| Compound | System | Functional | E_vac − E_VBM [eV] |
|---|---|---|---|
| zinc-blende aluminum phosphide | (110) surface plane, 9.7-Å-thick slab | GGA-PBE | 5.71 |